Computed values

compound; space group; system; functional; remark; result
HfO2 (polar orthorhombic Pca2₁) doped with Mn on 3.12% of the cation sublattice and charge-balanced by vacancies on 1.56% of O sites; -; no applied stress, one quasirandom Hf31MnO63 supercell, single-domain homogeneous reversal, Pbcm-mediated, O crossing from one side of the cation planes to the other; r²SCAN; "the same calculation in r2SCAN+rVV10 missed its lab check; real films switch at far lower fields"; "ideal coercive field from the steepest point of the switching energy profile, forward 18.2 MV/cm; backward intrinsic coercive field (maximum-slope estimate from the switching path) 18.2 MV/cm"
alpha-quartz SiO2; P3221; C on O's site next to Ge on Si's site, charge 0, spin 1, about C1 symmetry, nucleus: O with 1 Si at 1.61 Å and 1 Ge at 1.74 Å, 2.96 Å from the atom with the most spin; HSE; -; Np↑ − Np↓ in the atom's PAW sphere 0.025 electrons
wurtzite-type GaN with lithium substituted on 12.5% and phosphorus on 12.5% of the cation sites; -; zero external stress, random alloy modelled by one Ga36Li6P6N48 SQS; r2SCAN+rVV10; not checked against measurements; "basal-plane static dielectric constant at fixed strain 10.60; ε∥(0) for E ∥ c at fixed strain 12.98"
hexagonal YIr3B2; P6/mmm, #191; r2SCAN lattice parameters and atomic positions; LAK + Boltzmann transport with a constant mean free path; "the same calculation in r2SCAN missed its lab check; so anisotropic that a polycrystal's value can lie far from the mean"; "ordinary Hall coefficient R0 at 295 K in a weak field parallel to a (negative for electron-like carriers) 2.03 ×10⁻¹⁰ m³/C; ordinary Hall coefficient R0 in the low-field limit (T = 295 K, H ∥ c, negative for electrons) -3.58 ×10⁻¹⁰ m³/C; ordinary RH at 295 K (low-field limit, directional average, negative if electron-like) 0.157 ×10⁻¹⁰ m³/C"
zinc-blende gallium(III) phosphide; F-43m, #216; Ti_Ga defect, q = +1, defect density 1×10²⁰ cm⁻³, without phonon-carrier scattering; r2SCAN + T-matrix and Boltzmann transport; this method missed its lab check on dopants that give free carriers; "mean rate of pure mass-difference scattering of phonons by defects at 0.5 THz 0.00089 ns⁻¹; mean rate of pure mass-difference scattering of phonons by defects at 1 THz 0.016 ns⁻¹; mean rate of pure mass-difference scattering of phonons by defects at 1.5 THz 0.093 ns⁻¹; mean rate of pure mass-difference scattering of phonons by defects at 2 THz 0.39 ns⁻¹; mean rate of pure mass-difference scattering of phonons by defects at 3 THz 5.3 ns⁻¹"
interstitial F in amorphous Ga-Zn-O with an Ga/Zn atomic ratio of 1/2; -; fluoride bridging three Zn atoms when the charge is -1, Zn–F bonds 2.04 Å, 2.07 Å and 2.23 Å long, EF at the conduction band bottom, F chemical potential taken from ½F2; HISS; "a learned potential made the glass; not checked against measurements; one site in one model"; E^f (q = -1) -4.20 eV
gas-phase reaction Co(guan)2 → Co(guan) + guan; -; guan: N,N'-diisopropyl-2-dimethylamidoguanidinato; a collision-limit estimate on ωB97M-V//PBE0-D3(BJ); "not checked against measurements; a ground state's spin is unsure"; "upper limit of log10 k∞ (k∞ in s⁻¹) at 200 °C -24.2; upper limit of log10 k∞ (k∞ in s⁻¹) at 300 °C -16.1; upper limit of log10 k∞ (k∞ in s⁻¹) at 400 °C -10.5"
gaseous Si(CF3)Cl; -; name: chloro(trifluoromethyl)silicon; ωB97M-V//ωB97X-D3(BJ); -; "Si 3p character of the vertically ionized orbital 32 %; Si 3s character of the vertically ionized orbital 23 %; Cl 3p character of the vertically ionized orbital 16 %; F 2p character of the vertically ionized orbital 12 %; C 2p character of the vertically ionized orbital 8 %; C 2s character of the vertically ionized orbital 5 %"